First-principles data

ordered In0.25Al0.75As (P-43m), N_i defect, atomically ordered alloy | HSE | distance from the N atom to its nearest neighbour, Al (charge +1): 1.78 Å | distance from the N atom to its nearest neighbour, As (charge 0): 1.83 Å | distance from the N atom to its nearest neighbour, Al (charge -1): 1.79 Å | distance from the N atom to its nearest neighbour, Al (charge -3): 1.86 Å